Simulation summary

## Ca2Pd3Sb4 in I4/mmm, neutral Sb-on-Pd antisite (site 3 of 3), 36-atom simulation cell, with respect to the elemental phases
DFT (PBEsol) results
defect formation energy: 2.27 eV

## As2Ba2Pt in C2/m, Te on the As site (3-fold site), 1 of 12 replaced
HSEsol results
density of states within about 0.4 eV of the Fermi level: 0.247 states/eV per atom

## Zr13Re2Te12 in Cm, far pair
DFT (PBEsol) results
density of states within about 0.4 eV of the Fermi level: 0.572 states/eV per atom

## Na3NpO4 in Fmmm, F on the O site (site 2 of 3), 1 of 16 replaced
SevenNet-l3i5 (machine-learned potential) results
substitution energy: -0.61 eV

## Ag2TeI4 in I4/m
HSE06 hybrid DFT results
lattice constant a: 8.406 Å
lattice constant c: 7.865 Å
density: 5.085 g/cm³
mean distance to the nearest neighbour: 2.892 Å
shortest distance between two atoms: 2.878 Å

## elpasolite CrF6K2Na, (110) facet, 11.7 Å thick
HISS results
electron affinity: 1.61 eV

## Ca2PtO4 in Pbam, (100) surface, 11.4 Å film
DFT (PBEsol) results
theoretical band gap: 0.48 eV

## MgZn2O3 in C2221, (110) surface, 12.9 Å film
DFT (PBEsol) results
surface energy: 1.78 J/m2